{"compound": "Ag3O", "space_group": "P-31m", "system": "neutral Ag vacancy, 24-atom cell", "method": "DFT (LDA)", "average DOS within approximately ±0.4 eV of the Fermi level [states/eV per atom]": 0.365}
{"compound": "Zr2InGa2", "space_group": "P4/mbm, No. 127", "method": "DFT-r2SCAN", "average DOS within approximately ±0.4 eV of the Fermi level [states/eV per atom]": 0.441}
{"compound": "PtTa2S2Se4", "system": "Se-site P (PSe) (3-fold site) in a sheet, with 25% phosphorus", "method": "r2SCAN+rVV10", "average DOS within approximately ±0.4 eV of the Fermi level [states/eV per atom]": 0.332}
{"compound": "La3Rh9B2Ge", "space_group": "P-3m1", "system": "C substituting for B, 16.7% C", "method": "DFT-HSE06", "average DOS within approximately ±0.4 eV of the Fermi level [states/eV per atom]": 0.415}
{"compound": "LaGe3", "space_group": "R-3m, No. 166", "system": "Ge-site Si (SiGe) (12-fold site), with 2.78% silicon", "method": "DFT-HSE06", "remark": "doubtful", "average DOS within approximately ±0.4 eV of the Fermi level [states/eV per atom]": 0.408}
{"compound": "Sn3Ge8Si3", "space_group": "P1", "method": "SG4", "average DOS within approximately ±0.4 eV of the Fermi level [states/eV per atom]": 0.097}
{"compound": "HfFe2Ni3", "space_group": "Imm2, No. 44", "method": "DFT-PBEsol", "average DOS within approximately ±0.4 eV of the Fermi level [states/eV per atom]": 0.955, "spin polarization near EF [%]": -43.92, "G_Hill [GPa]": 91.31, "aggregate Young's modulus Y (VRH) [GPa]": 237.6, "highest Γ-point phonon frequency of the simulation cell [cm-1]": 398.1, "largest local magnetic moment (spin contribution) [μ_B]": 2.119}
{"compound": "Cd3SnS4", "space_group": "P4/mmm, No. 123", "method": "DFT-HSE06", "average DOS within approximately ±0.4 eV of the Fermi level [states/eV per atom]": 0.059}
{"compound": "V5Cr", "space_group": "Cmmm, No. 65", "system": "neutral vanadium-on-Cr antisite defect, 24-atom host supercell", "method": "DFT-HSE06", "average DOS within approximately ±0.4 eV of the Fermi level [states/eV per atom]": 1.036}
{"compound": "RuO2", "space_group": "Pa-3, No. 205", "system": "Ru-site As (AsRu), sublattice concentration 1/8", "method": "BEEF-vdW", "average DOS within approximately ±0.4 eV of the Fermi level [states/eV per atom]": 0.605}
{"compound": "Ta5Nb3C2N2", "space_group": "P3m1", "system": "Hf substituting for Nb (site 1 of 3), 1 in 12", "method": "DFT-PBEsol", "average DOS within approximately ±0.4 eV of the Fermi level [states/eV per atom]": 0.361}
{"compound": "Hf3Zr3NiSb2", "space_group": "P31m, No. 157", "system": "neutral Zr vacancy (VZr), 27-atom host supercell", "method": "DFT-PBEsol", "average DOS within approximately ±0.4 eV of the Fermi level [states/eV per atom]": 0.851}
{"compound": "BaZn6Si2", "space_group": "P4/mmm, No. 123", "system": "Zn-site Hg (HgZn) (12-fold site), sublattice concentration 1/24", "method": "DFT-HSE06", "remark": "doubtful", "average DOS within approximately ±0.4 eV of the Fermi level [states/eV per atom]": 0.233}
{"compound": "SrNi4Ga2", "space_group": "I4/mcm, No. 140", "method": "DFT-r2SCAN", "average DOS within approximately ±0.4 eV of the Fermi level [states/eV per atom]": 0.781}
{"compound": "Pd9Te16N2", "space_group": "P1", "system": "middle pair", "method": "HISS", "average DOS within approximately ±0.4 eV of the Fermi level [states/eV per atom]": 0.276}
{"compound": "NbCr2Mn3Ru6", "space_group": "C2/m, No. 12", "method": "DFT-HSE06", "average DOS within approximately ±0.4 eV of the Fermi level [states/eV per atom]": 0.487, "spin polarization near EF [%]": 53.23, "largest local magnetic moment (spin contribution) [μ_B]": 3.967}
{"compound": "ordered Ta0.5Nb0.5As0.125P0.875", "space_group": "Cm, No. 8", "system": "Ta-site Mo (MoTa) (site 2 of 4), sublattice concentration 1/8", "method": "HISS", "average DOS within approximately ±0.4 eV of the Fermi level [states/eV per atom]": 0.202}
{"compound": "Pd3Ni7", "space_group": "C2/m, No. 12", "method": "DFT-PBEsol", "average DOS within approximately ±0.4 eV of the Fermi level [states/eV per atom]": 1.482, "spin polarization near EF [%]": -63.46, "largest local magnetic moment (spin contribution) [μ_B]": 0.761}
{"compound": "SrMg2Ag2Sn2", "space_group": "R-3m, No. 166", "system": "neutral Sn interstitial (Sn_{i}), 28-atom host supercell", "method": "DFT-r2SCAN", "average DOS within approximately ±0.4 eV of the Fermi level [states/eV per atom]": 0.245}
{"compound": "Ni3Ag7Cu2Sn4", "space_group": "Pm, No. 6", "method": "DFT-HSE06", "average DOS within approximately ±0.4 eV of the Fermi level [states/eV per atom]": 0.315}
{"compound": "Pd5Ag4Zn", "space_group": "P4/mmm", "system": "neutral Pd vacancy (site 3 of 3), 40-atom cell", "method": "DFT-PBEsol", "average DOS within approximately ±0.4 eV of the Fermi level [states/eV per atom]": 0.491}
{"compound": "Zr5Sn3C", "space_group": "P63/mcm, No. 193", "system": "neutral Zr vacancy (VZr) (17-fold site), 36-atom host supercell", "method": "DFT (LDA)", "remark": "doubtful: the average over energy may be far from the value at the Fermi level itself, and can even change the other way", "average DOS within approximately ±0.4 eV of the Fermi level [states/eV per atom]": 0.596}
{"compound": "Cu3AsS4", "space_group": "I-42m, No. 121", "system": "As-site Ir (IrAs), sublattice concentration 1/4", "method": "DFT (LDA)", "average DOS within approximately ±0.4 eV of the Fermi level [states/eV per atom]": 0.259}
{"compound": "Nb2WMo8", "space_group": "C2/m, No. 12", "method": "DFT-PBEsol", "average DOS within approximately ±0.4 eV of the Fermi level [states/eV per atom]": 0.537, "G_Hill [GPa]": 118.3, "aggregate Young's modulus Y (VRH) [GPa]": 309.0, "νH": 0.305, "polycrystalline P-wave velocity [km s⁻¹]": 6.217, "polycrystalline shear wave velocity [km s⁻¹]": 3.291}